Computed values

Within PBEsol+DMFT, Fe2CoPb (F-43m) is found to have a max. long-lived d moment (PM state) of 2.607 μ_B and a maximum instantaneous local moment of a d shell of 2.784 μ_B.